r2SCAN on r2SCAN+rVV10 geometries run on uncovered (110) face of molybdenum, surface Mo atom (bonded to 10 Mo, and to N of the adsorbate; 0.1 Å above the adsorbate-free surface's top heavy atom) beside intact adsorbed NH3, coverage 0.89 × 10¹⁴ cm⁻² finished: ground-state partial charge on Mo from Bader analysis = 0.20 e, Bader charge of Mo with the core hole (hole charge included) = -0.24 e